Calculated properties

Q: What does optPBE-vdW give for V2Ru3Fe3 [R3m]?
A: The density of states within about 0.4 eV of the Fermi level is 0.886 states/eV per atom, the spin polarisation near the Fermi level is -11.04 % and the largest spin moment on one atom is 2.822 μB.